Calculated properties

With r2SCAN, we obtain for ordered ZrTe<sub>0.5</sub>S<sub>0.5</sub> (space group Pmc2<sub>1</sub>, #26) (remark: doubtful: the cell and its end members may not have kept one structure) a ΔH<sub>mix</sub> relative to ZrTe (Pnma) and ZrS (Pnma) of 120.2 meV/atom.
With PBEsol, we obtain for Rb<sub>3</sub>SeO<sub>4</sub>F (space group P-43m, #215) a low-frequency dielectric constant of 6.2.
Calculations on MgLiVO<sub>4</sub> (space group Cmcm, #63) (external pressure of 2.5 GPa) with HSE06+BSE yield a binding energy E<sub>bind</sub> of the lowest momentum-direct exciton of 2.026 eV, a lowest optically allowed excitonic transition energy of 3.502 eV and a real part of the complex refractive index at 589 nm with excitonic effects of 1.981.
Calculations on CaZrP<sub>2</sub>O<sub>8</sub> (space group C2/m, #12) with r2SCAN yield a wavenumber of the lowest-lying optical phonon at the Brillouin zone centre (negative if imaginary) of 37.42 cm-1, a direction-averaged optical dielectric constant of 2.967 and a zero-frequency electronic refractive index (directional average) of 1.723.